First-principles data

According to DFT-PBEsol, ScHfH4 [R-3m] has a formation energy of -0.70 eV/atom.